{"formula": "CaTiO3 (perovskite)", "case": "(001) film at 0% biaxial strain, space group Pnma", "xc": "r2SCAN+rVV10", "remark": "not checked against measurements", "effective coordination number of Ti": 6, "largest displacement of Ti from its ideal site [Å]": 0.00, "largest displacement of O from its ideal site [Å]": 0.44}
{"formula": "polar orthorhombic (Pca21) ZrO2 with Ti on 6.25% of the cation sites", "case": "clamped to the polar phase's (001) plane at +3% biaxial strain, in its own lowest orientation, one quasi-random Zr30Ti2O64 cell", "xc": "r2SCAN+rVV10", "effective coordination number of Ti": 5.4, "mean bond length of Ti [Å]": 1.975, "effective coordination number of Zr": 6.3, "mean bond length of Zr [Å]": 2.144, "effective coordination number of O": 3.1, "mean bond length of O [Å]": 2.130}
{"formula": "HfO2 (Pbcn, SG 60) with titanium at 6.25% of cation sites", "case": "clamped to the polar phase's (111) plane at +1% biaxial strain, in its own lowest orientation, one quasi-random Hf30Ti2O64 cell", "xc": "r2SCAN+rVV10", "effective coordination number of Ti": 5.4, "mean bond length of Ti [Å]": 1.951, "effective coordination number of Hf": 5.9, "mean bond length of Hf [Å]": 2.087, "effective coordination number of O": 2.9, "mean bond length of O [Å]": 2.078}
{"formula": "Ruddlesden-Popper phase Sr4Ti3O10", "case": "(001) film at +2% biaxial strain, space group Aea2", "xc": "r2SCAN+rVV10", "remark": "not checked against measurements", "effective coordination number of Ti": 5.7, "largest displacement of Ti from its ideal site [Å]": 0.13, "largest displacement of O from its ideal site [Å]": 0.07}
{"formula": "perovskite SrTiO3", "case": "(110) film clamped to the lattice of SrIrO3, space group Cc", "xc": "r2SCAN+rVV10", "remark": "not checked against measurements; its symmetry isn't settled", "effective coordination number of Ti": 5.8, "largest displacement of Ti from its ideal site [Å]": 0.10, "largest displacement of O from its ideal site [Å]": 0.12}
{"formula": "Ga-substituted rutile TiO2 (8-f.u. supercell, 2 Ga_Ti, 1 oxygen vacancy)", "case": "lowest arrangement found, (001) film at -2% biaxial strain, space group Cm", "xc": "r2SCAN+rVV10", "remark": "not checked against measurements", "effective coordination number of Ti": 5.7, "largest displacement of Ti from its ideal site [Å]": 0.31, "largest displacement of O from its ideal site [Å]": 0.24}
{"formula": "In/Ta-substituted SrTiO3 in the perovskite structure (1 Ti-site In and 1 Ti-site Ta per 8 f.u.)", "case": "lowest arrangement found, stress-free, space group P1", "xc": "r2SCAN+rVV10", "remark": "not checked against measurements; functionals give different space groups", "effective coordination number of Ti": 5.7, "largest displacement of Ti from its ideal site [Å]": 0.13, "mean bond length of Ta [Å]": 1.973, "shortest bond of Ta [Å]": 1.925, "effective coordination number of Ta": 5.9, "largest displacement of Ta from its ideal site [Å]": 0.02}
{"formula": "anatase-phase TiO2 in which 2 Ga and 2 Sb replace Ti atoms in a cell of 8 formula units", "case": "lowest arrangement found, stress-free, space group P2", "xc": "r2SCAN+rVV10", "remark": "not checked against measurements", "effective coordination number of Ti": 5.9, "largest displacement of Ti from its ideal site [Å]": 0.10, "mean bond length of Ga [Å]": 1.986, "shortest bond of Ga [Å]": 1.979, "effective coordination number of Ga": 6, "largest displacement of Ga from its ideal site [Å]": 0.01}